First-principles data

| Compound | System | Theory | Remark | Result |
|---|---|---|---|---|
| amorphous hydrogenated silicon carbonitride (a-SiCN:H) containing 39 at.% hydrogen (Si₃₆N₂₂C₂₈H₅₄ model) | reaction Si-C + H2S → Si-SH + H-C of one molecule with one Si-C bond, at one 1.89 Å bond picked for a low transition state and for a low product, with the attacked Si bonded to 1 H, 1 N and 2 C, and the leaving C to 1 H and 3 Si at angles of 90°, 110° and 146° to the bond, at the transition state | r2SCAN+rVV10 | the glass is a bond-switching model | Bader charge of the attacked Si 2.64 e; Bader charge of the leaving C -1.55 e; Bader charge of the molecule's S -0.55 e; Bader charge of the transferred H 0.17 e |
| porous organosilicate glass (SiCOH) with two methyl groups to three Si (modelled as Si27C18O45H54) | reaction Si-O + HCl → Si-Cl + H-O of one molecule with one Si-O bond, at one 1.64 Å bond picked for a low transition state, with the attacked Si bonded to 3 O and 1 C, and the leaving O to 2 Si at an angle of 133° to the bond, with the molecule beside it, before it reacts | r2SCAN+rVV10 | the glass is a bond-switching model | Bader charge of the attacked Si 3.15 e; Bader charge of the leaving O -1.63 e; Bader charge of the molecule's Cl -0.40 e; Bader charge of the transferred H 0.37 e |